Simulation summary

Task: estimate the PET-OMAD-S (machine-learned potential) result for the (100) surface of AgAl (P4/nmm) (7.1 Å film).
Answer: surface formation energy 1.2 J/m^2

Task: estimate the r2SCAN+rVV10 result for a (100)-oriented orthorhombic CuPd3Fe surface (Cmcm, #63) (7.8 Å thick layer).
Answer: surface formation energy 2.1 J/m^2